DFT results

## GaB3N4 in Pm
GGA-PBEsol results
calculated smallest direct gap: 2.581 eV